{"formula": "an adlayer of NH on Rh(100)", "case": "1.16 nm² cell", "xc": "optB88-vdW//rev-vdW-DF2", "remark": "the surface itself rearranges", "mean formation energy per adsorbate (12.0 per nm², against NH3(g) and H2(g)) [eV]": 0.28, "mean formation energy per adsorbate (13.8 per nm², against NH3(g) and H2(g)) [eV]": 0.36}